Simulation summary

PW91 predicts that Al2 O6 Sr1 Ti1 (R32) (under 5 GPa) has a calculated energy gap of 1.9 eV.
r²SCAN predicts that rock-salt GeC (Fm-3m) (+1.5% biaxial strain in the (001) plane) has an atomic volume of 10 Å³ per atom.
GGA-PBEsol gives Ga1 S2 Tl1 (I4/mcm) an atomic volume of 23 Å³ per atom.
PET-OMAD-S+D3(BJ) (machine-learned potential) gives Bi1 Sb1 Te3 (R3m) an atomic volume of 31 Å³ per atom.
GGA-PBEsol gives B3ScAl2N6 (P31m) a calculated density of 3.395 g cm⁻³, a mean nearest-neighbour (NN) spacing of 1.653 angstrom, a cell length a of 5.074 angstrom, a unit-cell parameter c of 4.725 angstrom and an avg. NN distance at the B site (4 neighbors) of 1.701 angstrom.
rev-vdW-DF2 gives Ge1 Si13 (R3m) (remark: doubtful: it includes the strain energy of another functional's geometry) a formation enthalpy of 0.0 eV per atom.
GGA-PBEsol gives Nb1 P2 Ta1 (Imm2) (ε_[100] = +1%, uniaxial) an atomic volume of 16 Å³ per atom.
PET-OMAD-S (machine-learned potential) predicts that V1 W3 (Cmmm) (biaxially strained by +2.4% in the (010) plane, cell otherwise fixed) (remark: without LO-TO splitting) has a highest Γ-point phonon frequency of 242 cm-1.
GGA-PBE gives Ge1 Si3 Ta1 Ti1 (C2) (in the HfTiGeSi3 lattice) a calculated energy gap of 0.0 eV.
GGA-PBEsol predicts that β-Li2SO4 (P21/c) (-2.25% uniaxial strain along [010]) has a calculated energy gap of 6.1 eV.
GGA-PBE gives Ge1 Sb2 Te4 (R-3m) (+0.5% (10-10) biaxial strain) (remark: doubtful) a N(E) within ~0.2 eV of EF of 0.286 states/eV per atom.
MACE-MPA-0 (machine-learned potential) gives Cu1 Mg1 O6 Zn4 (P3m1) a Voigt–Reuss–Hill shear modulus of 34.31 GPa, an E_VRH of 94.47 GPa, an elastic modulus C11 of 184.7 GPa, an elastic modulus C12 of 114.0 GPa, an elastic modulus C13 of 95.24 GPa and an elastic modulus C33 of 172.6 GPa.
GGA-PBEsol gives Al4 Ga1 P5 (R3m) a static relative permittivity of 11.
SevenNet-0 (machine-learned potential) gives Ag3 Au3 In2 Sn1 (P3m1) (remark: without LO-TO splitting) a highest Γ-point phonon frequency of 141 cm-1.
In experiments on unstrained BN (hexagonal (α-BN), P63/mmc), the band gap is 6.0 eV (approximate). HSE06@PBE gives h-BN (P63/mmc) (+1.5% biaxial strain in the (0001) plane) a calculated energy gap of 4.7 eV.
HSE06@PBE predicts that F6 Pb2 Zn1 (I4/mmm) (under 7.5 GPa) has a calculated energy gap of 6.2 eV.
WC predicts that Co1 Ge4 Pd1 (R-3m) (under 10 GPa) has a N(E) within ~0.2 eV of EF of 0.315 states/eV per atom.
RPBE gives C1 Ta1 V1 (P3m1) a formation enthalpy of -0.5 eV per atom.
GGA-PBEsol predicts that LuGaO3 (P63/mmc) (-1.2% uniaxial strain along [1-100]) (remark: without LO-TO splitting) has a highest Γ-point phonon frequency of 698 cm-1.
GGA-PBEsol gives a nanosheet of Hf3 S6 Se2 Ta1 (isotropic in-plane strain of +6%) an E_vac − EF of 5.2 eV.
vdW-DF-cx gives Ba2Zr2V3O12 (R-3) a N(E) within ~0.4 eV of EF of 0.420 states/eV per atom and a maximum atom-resolved spin moment of 1.320 μ_B.
PBE+D3(BJ) gives 1T'-TaTe2 (C2/m) (+1.6% biaxial strain in the (001) plane) a N(E) within ~0.2 eV of EF of 0.393 states/eV per atom, an E_strain of 4.622 meV atom⁻¹ and an average in-plane stress (σxx + σyy)/2 (tensile > 0) of 1.756 GPa.
SevenNet-0 (machine-learned potential) predicts that Al1 Hf2 K1 O6 (P4/mmm) has a lowest ω_opt(Γ) (< 0 if imaginary) of -332.1 cm-1.
GGA-PBE predicts that S4 Sn1 Ti1 (Imma) (ε_[001] = +1%, uniaxial) has an E_strain of 0.250 meV atom⁻¹ and a uniaxial stress (+ tensile, − compressive) of 0.432 GPa.